Simulation summary

Tb2GeB2O8 [Pbcn], at 600 K by r2SCAN => intragranular κ_lat along the a axis (grain size 100 nm) 2.7 W/(m·K), κL ∥ b (within one 100 nm grain) 3.2 W/(m·K), lattice thermal conductivity κL of an individual 100 nm crystallite along the c axis 1.9 W/(m·K)
SmSI [#166], 600 K by r2SCAN+rVV10 => intragranular κ_lat along the a axis (grain size 100 nm) 1.2 W/(m·K), κL ∥ b (within one 100 nm grain) 1.2 W/(m·K), lattice thermal conductivity κL of an individual 100 nm crystallite along the c axis 0.26 W/(m·K)
Ba2AuTe2F2 [#115], 300 K by r2SCAN+rVV10 (remark: metallic, and in good metals electrons carry most of the heat; the lattice part leaves out scattering by electrons, so may be too high) => intragranular κ_lat along the a axis (grain size 100 nm) 1.1 W/(m·K), κL ∥ b (within one 100 nm grain) 1.1 W/(m·K), lattice thermal conductivity κL of an individual 100 nm crystallite along the c axis 0.65 W/(m·K)
AuRhO2 [#194], 300 K by r2SCAN => intragranular κ_lat along the a axis (grain size 100 nm) 36 W/(m·K), κL ∥ b (within one 100 nm grain) 36 W/(m·K), lattice thermal conductivity κL of an individual 100 nm crystallite along the c axis 20 W/(m·K)
PtSiS [#29], 300 K by r2SCAN => intragranular κ_lat along the a axis (grain size 100 nm) 14 W/(m·K), κL ∥ b (within one 100 nm grain) 9.5 W/(m·K), lattice thermal conductivity κL of an individual 100 nm crystallite along the c axis 15 W/(m·K)
CuMnSbS4 [Imma], at 300 K by r2SCAN (remark: metallic, and in good metals electrons carry most of the heat; the lattice part leaves out scattering by electrons, so may be too high) => intragranular κ_lat along the a axis (grain size 100 nm) 2.1 W/(m·K), κL ∥ b (within one 100 nm grain) 2.5 W/(m·K), lattice thermal conductivity κL of an individual 100 nm crystallite along the c axis 2.0 W/(m·K)
Mg7NiSi4O16 [#2], 600 K by r2SCAN+U => intragranular κ_lat along the a axis (grain size 100 nm) 5.2 W/(m·K), κL ∥ b (within one 100 nm grain) 4.6 W/(m·K), lattice thermal conductivity κL of an individual 100 nm crystallite along the c axis 2.5 W/(m·K)
BaNi2(PO4)2 [R-3], at 600 K by r2SCAN+U => intragranular κ_lat along the a axis (grain size 100 nm) 2.8 W/(m·K), κL ∥ b (within one 100 nm grain) 2.8 W/(m·K), lattice thermal conductivity κL of an individual 100 nm crystallite along the c axis 1.2 W/(m·K)
InAlO3 [#62], 600 K by r2SCAN => intragranular κ_lat along the a axis (grain size 100 nm) 3.0 W/(m·K), κL ∥ b (within one 100 nm grain) 2.9 W/(m·K), lattice thermal conductivity κL of an individual 100 nm crystallite along the c axis 3.0 W/(m·K)
Ca2Al2O5 [#69], 300 K by r2SCAN => intragranular κ_lat along the a axis (grain size 100 nm) 4.3 W/(m·K), κL ∥ b (within one 100 nm grain) 3.6 W/(m·K), lattice thermal conductivity κL of an individual 100 nm crystallite along the c axis 4.0 W/(m·K)
Mo2TeSeS2 [P3m1], at 300 K by r2SCAN+rVV10 (remark: metallic, and in good metals electrons carry most of the heat; the lattice part leaves out scattering by electrons, so may be too high) => intragranular κ_lat along the a axis (grain size 100 nm) 25 W/(m·K), κL ∥ b (within one 100 nm grain) 25 W/(m·K), lattice thermal conductivity κL of an individual 100 nm crystallite along the c axis 0.24 W/(m·K)
Ca3Mo2O7 [#9], 600 K by r2SCAN+U => intragranular κ_lat along the a axis (grain size 100 nm) 2.1 W/(m·K), κL ∥ b (within one 100 nm grain) 2.5 W/(m·K), lattice thermal conductivity κL of an individual 100 nm crystallite along the c axis 2.7 W/(m·K)